crystal; symmetry; case; functional; remark; result
Ru; Fm3̄m, No. 225; (111) equi-biaxial tensile straining with free Poisson relaxation perpendicular to the plane; DFT-r2SCAN; "run without spin, though a magnetic state lies lower at the highest stress; past the first instability in r2SCAN"; "average in-plane true stress at 15% biaxial strain 43.6 GPa; average in-plane true stress at 16% biaxial strain 42.0 GPa"
amorphous Si₃N₄ surface terminated with 4.3 NH₂ and 4.3 NH per nm²; -; "etch step (*N)2SiF2 + HF(g) + H2O(g) → (*N)SiF3 + *NH + H2O(g) (HF breaking the Si-N back bond, with H2O as the proton's relay; once the site has reacted with 1 HF), Si site with initial bond lengths Si-F 1.59, 1.60 Å and Si-N 1.71, 1.73 Å, breaking the 1.71 Å bond, 1.16 nm² cell"; r2SCAN+rVV10; "a proton is already shared or passed in the adsorbed state; one patch of a glass that a learned potential made; one site of one small amorphous model; the surface is metastable, as it has a lower form"; "vibrational zero-point correction to ΔE‡ with respect to the pre-reaction adsorption complex -0.16 eV; zero-point contribution to the pre-reaction co-adsorption energy of the two molecules 0.22 eV"
Zn on S's site in free-standing monolayer 2H-MoS2; -; -; r2SCAN+rVV10; such values missed their lab check; "(+1/0) charge transition level above the VBM 0.21 eV; (+1/0) charge transition level below the CBM 1.56 eV; CTL (+1/0) w.r.t. vacuum -5.95 eV; (0/-1) charge transition level above the VBM 1.50 eV; (0/-1) charge transition level below the CBM 0.27 eV; CTL (0/-1) w.r.t. vacuum -4.66 eV"
atomic H adsorbed on Ni/Si-terminated NiSi(111) precovered with 1.9 dmap per nm²; -; 1.54 nm² cell, dmap: 1-dimethylamino-2-propoxide; rev-vdW-DF2; "this method missed its lab check on clean surfaces; the layer rearranges into a lower form than its reference; the clean surface's cell may differ in width"; adsorption energy relative to that on the clean surface (positive = destabilized) 0.00 eV
OH-terminated amorphous InGaZnO₄ (6.9 OH nm⁻²); -; band of the O-H stretch of OH bonded to Ga and In (one mode per cell) at the reacting site before the step O-H* + O-HfCl3* → (O)2HfCl2* + HCl (earlier: HfCl4 binds at O-H and loses Cl as HCl), 1.2 nm² supercell; DFT-PBEsol; "not checked against measurements; one small patch, and a learned potential made the glass; rough, from few k-points"; total in-plane IR intensity per cell (both components added) 17 km/mol
amorphous indium gallium zinc oxide with an atomic ratio of In:Ga:Zn = 1:1:2; -; "O atom (bonded to 3 In and 1 Ga; to 3 In and 1 Zn without the defect; 3.61 Å from the defect) at an O vacancy holding one H (charge -1; as H on metal; the missing O was bonded to 1 In, 1 Ga and 2 Zn; nearest metals In at 1.7 Å, Zn at 2.1 Å, Zn at 2.2 Å, Ga at 2.6 Å and Ga at 3.5 Å)"; LAK on r2SCAN geometries; "such values missed their lab check; a learned potential made the glass; metals trap two of the electrons, and in HSE06 such forms are almost never as stable as charge +1"; ¹⁷O quadrupolar coupling constant C_Q 2.53 MHz
aqueous oxidation of the Si-H bond of Si-H at a corner of a ten-atom cage cut from silicon and capped with H, as on a (111) face (a cluster model of silicon) by H2O2 with NH3; -; multi-step oxidation pathway, 3 extra explicit waters, 1 mol L⁻¹ pre-associated etchant; r2SCAN-D4/SMD//B3LYP-D4; "this method missed its lab check; the change with temperature is unreliable"; lg(k/s⁻¹) per bond from Eyring theory at 80 °C and c(preassociated etchant) = 1 mol/L 1.5
gas-phase dissociation La(OH)(OiPr)2 → La(OiPr)2 + OH; -; -; r2SCAN-D4//ωB97X-D3(BJ); not checked against measurements; bond dissociation energy at 0 K 4.94 eV
germanium on the silicon site near the SiO₂/Si₃N₄ interface; -; mixed N/O coordination (1 N, 3 O), 0.9 Å inside a-SiO₂ from interface 2; HISS; "one site in one model; the same calculation in HSE06 missed its lab check"; effective correlation energy U (negative for negative-U behavior), charge state -1 -0.28 eV
Mo/o-Hf₀.₅Zr₀.₅O₂/Mo stack in short circuit ((001)-oriented Pca2_1 film, (110)-oriented metal); -; 8 cation planes thick, ordered alloy, bcc Mo strained to fit the film, abrupt single-domain model, polarization counted from cubic fluorite, with Sr in place of all the outermost cations and 1 O removed for each outermost cation at its top interface; r2SCAN+rVV10; not checked against measurements; "difference in average electron barrier height of the two interfaces (polarization up minus down) 0.37 eV; [E(P↑) − E(P↓)]/A -0.44 J/m²; top-contact voltage for zero energy difference between opposite polarizations, to linear order 0.39 V"
solid C9H20BN (SMILES [BH3-][N+]12CCCCC1CCCC2); -; molecular crystal, space group Pnma, 4 formula units per primitive cell; r2SCAN-D4//rev-vdW-DF2; "the same calculation in rev-vdW-DF2 missed its lab check on differences between like compounds; melting and decomposition are ignored"; "log10 of the 25 °C saturation vapor pressure in Pa 0.6; log10 of the 50 °C saturation vapor pressure in Pa 1.8; log10 of the 100 °C saturation vapor pressure in Pa 3.5; log10 of the 150 °C saturation vapor pressure in Pa 4.9; subl. temp. (VP = 1 mmHg) 332 K"
Ge(100)-(2×1) with one OH and one H coadsorbed on each dimer in a non-alternating arrangement along the row; -; "N atom (in C6H18N3Ti; bonded to 2 C and Ti; accepting an H bond from O; one of 3 alike) of the adsorbed product of the step O-H* + Ti(NMe2)4 → O-Ti(NMe2)3* + HNMe2, coverage 0.78 × 10¹⁴ cm⁻²"; HSE06 ΔSCF on r2SCAN+rVV10 geometries; "its lab check passed, but had no case like this; the product may have lower forms"; N 1s BE (vs. E_vac of the adsorbate-free surface, one-point calibration to experiment) 402.52 eV
C; Fd-3m; Be on C's site next to a vacancy of C, charge +1, spin 1/2, about Cs symmetry, nucleus: C with 3 C at 1.50 to 1.51 Å and 1 Be at 2.03 Å, with the most spin; DFT-HSE06; may not be the lowest state of this charge; "¹³C hyperfine tensor eigenvalue with the smallest absolute value 45.1 MHz; intermediate-magnitude principal value of the ¹³C hyperfine tensor 46.2 MHz; ¹³C hyperfine tensor eigenvalue with the largest absolute value 136 MHz; core polarisation term of the ¹³C isotropic HFCC -33.8 MHz"
protolytic elimination of HBr from TaHBr₄ + H₂ to form TaH₂Br₃ in the gas phase; -; -; PW6B95-D3(BJ)//ωB97X-D3(BJ); "the same calculation in ωB97M-V missed its lab check on activation energies; the saddle lies below the separated products"; Δ‡H at 298 K (singlet PES, referenced to separated reactants) 132.1 kJ mol⁻¹
rutile SnO₂; -; Tc-on-Sn substitution, lowest formation energy configuration for each q; DD-r2SCAN; not checked against measurements; defect relaxation volume for q = 0 -2.4 Å³
amorphous indium zinc oxide with an atomic In:Zn ratio of 1:2; -; "O atom (bonded to 2 In and 2 Zn; 2.88 Å from the defect) at an O vacancy with one H 4.2 Å away (charge -1; as H on metal; the missing O was bonded to 2 In and 2 Zn; the metals nearest to the vacant site are In at 1.6 Å, Zn at 2.0 Å, Zn at 2.5 Å, In at 3.1 Å and Zn at 3.3 Å)"; DFT-r2SCAN; "such values missed their lab check; a learned potential made the glass; it may ionize in a larger cell; metals trap two of the electrons, and in HSE06 such forms are almost never as stable as charge +1"; "¹⁷O quadrupolar coupling constant C_Q 2.81 MHz; EFG tensor asymmetry 0.58"
polar orthorhombic (Pca21) HfO2 with Gd on 6.25% of the cation sites and compensating vacancies on 1.56% of the O sites; -; (111) film at -1% biaxial strain, one quasi-random Hf30Gd2O63 cell, uniform polarization reversal with the polar and spacer layers swapping roles; r2SCAN+rVV10; -; "mean distance moved by the anions relative to the cations 0.557 Å; Z* of an anion averaged over its travel -1.95 e"
α-cristobalite SiO₂(101) surface with 4.9 single silanol groups per nm²; -; "band of the Zr-O stretch of O bonded to Hf and Zr (mixed with the Hf-O stretch of O bonded to Hf and Zr; one mode per cell) at the reacting site after the step Hf-O-H* + ZrCl4 → Hf-O-ZrCl3* + HCl (earlier: HfCl4 binds at O-H and loses Cl as HCl, then H2O replaces the grafted group's Cl with OH, releasing HCl (three times)), 1.6 nm² supercell"; DFT-PBEsol; the product may have lower forms; average length of the bonds undergoing the stretching vibration 1.944 Å
amorphous In-Ga oxide (In:Ga = 3:1); -; "In atom (bonded to 6 O; 3.39 Å from the defect) at an O vacancy holding two H (charge 0; as two H on metals; the missing O was bonded to 3 In and 1 Ga; nearest metals In at 2.1 Å, Ga at 2.2 Å, In at 2.3 Å, In at 2.4 Å and In at 3.3 Å)"; LAK on r2SCAN geometries; "such values missed their lab check, which had only other elements; a learned potential made the glass"; ¹¹⁵In C_Q 117 MHz
gas-phase reaction e + VCl₃(NiPr₂) → VCl₂(NiPr₂)⁺ + Cl + 2e with rearrangement of the fragment ion; -; -; B2GP-PLYP-D3(BJ)//ωB97X-D3(BJ); "not checked against measurements; spin-contaminated; a ground state's spin is unsure; an electronic state is unsure"; thermochemical threshold at 0 K 11.11 eV
an O vacancy with added 2 H near the interface of SiO2 on the polar faces of 4H-SiC; -; 0.7 Å into the amorphous SiO2 from interface 2, the C face, (000-1), of 4H-SiC against SiO2; DFT-HSE06; "one site in one model; not checked against measurements"; passivation reaction energy referenced to H₂ molecules, with the Fermi level at midgap of 4H-SiC (negative = exothermic) -1.94 eV
monoclinic HfO2; P21/c; F on O's site next to Nb on Hf's site, charge -1, spin 1/2, on the O site with 3 Hf at a mean 2.08 Å, about C1 symmetry, nucleus: F with 2 Hf at 2.09 to 2.22 Å and 1 Nb at 2.24 Å, part of the defect, 2.24 Å from the atom with the most spin; PBEsol on HSE06 geometries; this charge is never the stable one; integrated spin magnetization in the atom's Voronoi volume 0.021 electrons
oxidation of the Si-Si bond in the SiH₃-SiH₃ cluster (a model for silicon) by the HO₂⁻ anion in aqueous medium; -; multistep oxidation in 1 M etchant with 2 extra explicit solvent waters; ωB97M-V/SMD//B3LYP-D4; this method missed its lab check; "ΔE‡_elec(gas) contribution to ΔG‡ (25 °C) -81.8 kJ mol⁻¹; implicit solvation contribution to the free energy barrier at 25 °C 82.8 kJ mol⁻¹; ZPE correction to the activation free energy at 25 °C 7.1 kJ mol⁻¹; thermal enthalpy term in the activation free energy at 25 °C -1.1 kJ mol⁻¹; entropic contribution (−TΔS‡) to the Gibbs free energy of activation at 25 °C 50.3 kJ mol⁻¹"
amorphous In-Ga-Zn oxide (In:Ga:Zn = 5:1:6); -; "O atom (bonded to 1 Ga and 2 Zn; 2.92 Å from the defect) at an O vacancy holding one H (charge +1; as H on metal; the missing O was bonded to 3 In and 1 Ga; nearest metals Ga at 1.7 Å, In at 2.4 Å, In at 2.4 Å, In at 2.8 Å and Zn at 3.5 Å)"; DFT-r2SCAN; "not checked against measurements; a learned potential made the glass; without the cell's charged background, about 0.2 eV higher per unit of positive charge; with the core hole its sign may differ"; "O 1s XPS binding energy shift (initial-state approximation) referenced to the mean of all O sites in the defect-free film -0.01 eV; ΔEB(O 1s, initial state) with respect to the same site in the defect-free cell -0.02 eV"